First-principles data

With r²SCAN, we obtain for a neutral vacant Tm site (Vac_Tm) in TmNiC2 [Amm2] (Tm-rich growth conditions) an unrelaxed defect formation energy of 4.18 eV and a change in net magnetisation with 4f moments omitted of 0.0 Bohr magnetons.

Calculations on Si on Hf's site next to interstitial N in monoclinic HfO2 [P21/c] with PBE0 (remark: the host may rearrange around Si_Hf–N_i(-3); N_i(-3) can rearrange into a lower defect; the host may rearrange around N_i(-3); N_i can rearrange into a lower defect) yield an association energy (Si_Hf⁰ + N_i³⁻ ⇌ (Si_Hf–N_i)³⁻, > 0 is attractive) of 1.67 eV.

With r²SCAN, we obtain for the (10-10) face of LaAg3Al2 [P6/mmm] (outermost layer a half-occupied layer of Al, subsurface LaAg) a WF of 3.7 eV.

Calculations on a vacant O site (Vac_O) in BaHf2O5 [C2/m] (Wyckoff position 4i (0.3, 0, 0.62)) with r2SCAN with HSE06 band edges (remark: further charges may be stable) yield an E(2+/+) - E_VBM of 3.46 eV, an E_CBM - E(2+/+) of 1.65 eV, an E(+/0) - E_VBM of 4.37 eV and an E_CBM - E(+/0) of 0.74 eV.

With r2SCAN with HSE06 band edges, we obtain for F substituting for Te (F_Te) in Y2O2Te (yttrium oxytelluride) [I4/mmm] (in the growth limit that most favours this defect) an E_form (E_F at midgap) of -0.43 eV.

With PBE0, we obtain for a Mg–vacancy defect pair (Mg_B–Vac_B) in h-boron nitride [P63/mmc] (remark: Mg_B–v_B(-1) has rearranged away from the named sites; Mg_B–v_B(-2) may not be converged; Mg_B–v_B can rearrange into a lower defect) an E(-/2-) - E_VBM of 3.29 eV.

Calculations on F vacancy in SrSbS2F [P-1] (site 2i at 0.0 0.25 1.0, in the growth that favours it most) with r2SCAN+rVV10 with HSE06 band edges yield an E_form (E_F at midgap) of 0.14 eV.

With r2SCAN with HSE06 band edges, we obtain for P substituting for As (P_As) in FeSi4As4 [P1] (at (0.76, 0.66, 0.57) on Wyckoff site 1a, growth optimized to form this defect) an E_form (E_F at midgap) of -0.10 eV.

Calculations on Ga substituting for Be (Ga_Be) in wurtzite beryllium telluride with HSE06 (remark: further charges may be stable) yield an E(+/-) - E_VBM of 1.90 eV and an E_CBM - E(+/-) of 1.01 eV.

Calculations on the (010) face of SrNiIn4 [Cmcm] (outermost layer 2 In, subsurface In) with r²SCAN yield a WF of 4.0 eV.

With r²SCAN, we obtain for the (101) surface of Ca3Ga4 [Immm] (ending in half a plane of Ca over Ca and Ga) a surface energy σ of 0.9 J m-2.

Calculations on F substituting for S (F_S) in SnS2 (tin disulfide) [R-3m] (6c site (0, 0, 0.14), most favorable growth conditions for this defect) with r2SCAN+rVV10 with HSE06 band edges (remark: further charges may be stable) yield an E_form (E_F at midgap) of 0.18 eV.